First-principles data

ordered Hf0.25Zr0.25Ti0.5O2 [I-4, #82] by DFT-PBEsol → formation energy -3.38 eV/atom
ordered SnS1.5Se0.5 [Pm, #6], sheet, 3 layers thick by r²SCAN+rVV10 (remark: doubtful) → electron affinity 5.19 eV
Mg3Sn [P63/mmc, #194] by DFT-PBEsol → volume 22.1 Å³/atom
ordered Hf0.4Zr0.6S2, arsenic on the sulfur site (site 1 of 5) in a sheet, with 10% arsenic by r²SCAN+D3(BJ) → work function 6.35 eV
CaMoO4 (calcium molybdenum oxide), (001) film, approximately 8 Å thick by DFT (LDA) → ionization energy 7.75 eV
ordered Ga0.5Al0.5Sb0.75As0.25 [Fmm2, #42] by HSE06@PBE → computed band gap 0.79 eV
fluorite-type cobalt disilicide, (110) slab, 9.4 Å thick layer by DFT-PBE → work function 4.68 eV; vs experiment: CoSi2 (Fm-3m): work function = 4.55 eV (polycrystal)
CoCu [P4/mmm, #123] by WC → density of states within about 0.4 eV of the Fermi level 1.040 states/eV per atom, spin polarisation near the Fermi level -68.23 %, largest spin moment on one atom 1.621 μB
CaGa2GeTe [P63mc], (11-20) surface, 6.4 Å film by DFT-PBE → density of states within about 0.2 eV of the Fermi level 0.385 states/eV per atom
YAgTe2 [P-421m, #113], (100) slab, 13.8 Å thick layer by DFT-PBEsol → computed band gap 0.84 eV
TiCrSe2 [P-3m1] by DFT-PBE → net magnetic moment 0.93 μB/atom
GdBi2O4I [P4/mmm, #123] by DFT-PBEsol → largest spin moment on one atom 6.777 μB
Cs2NaAsO4 [P21/m], neutral Na vacancy, 32-atom cell, from the pure elements by DFT-PBEsol → formation energy 4.20 eV
ordered SbSBr0.5I0.5 [Pmn21, #31], sheet, layer number N = 1 by PET-OMat-S+D3(BJ) (machine-learned potential) → cleavage energy 0.46 J/m2
SnSi2 [Imm2, #44], (010) slab, d_slab = 18.4 Å, hydrogen termination by HSE06@PBE → ionization energy 4.70 eV
LaYTaNbO8 [C2, #5] by DFT (r2SCAN) (remark: doubtful: it includes the strain energy of another functional's geometry) → energy of mixing from LaYNb2O8 and LaYTa2O8 in the C2 structure 0.415 meV/atom
ordered InP0.25As0.25Sb0.5 [Pm, #6] by PBE+D3 → computed band gap 0.00 eV
ordered PbS0.5Se0.5 [P4/mmm, #123], (110) slab, 6.0 Å thick layer by MS2 (remark: doubtful: it includes the strain energy of another functional's geometry) → surface energy 0.17 J/m2
TaSi5Ge6 [P-4m2], neutral Si-on-Ge antisite (site 1 of 3), 24-atom cell by DFT (LDA) → density of states within about 0.4 eV of the Fermi level 0.335 states/eV per atom
ordered InSb0.25P0.75 [P-43m, #215] by DFT (LDA) → bulk modulus 62 GPa
CuBiOTe [P4/nmm, #129], (100) slab, 4.0 Å thick layer by PET-OMat-S (machine-learned potential) → surface energy 0.25 J/m2
ordered Sn1.5Ge0.5SiN4 [Pm, #6] by PET-OMat-S (machine-learned potential) → volume 14.0 Å³/atom
Cu3Ni [Pm-3m, #221], (111) slab, 8.2 Å thick layer by r²SCAN+rVV10 → density of states within about 0.2 eV of the Fermi level 0.464 states/eV per atom
ordered Cs0.75Rb0.25F [Pm-3m, #221] by HSE06@PBE → computed band gap 7.36 eV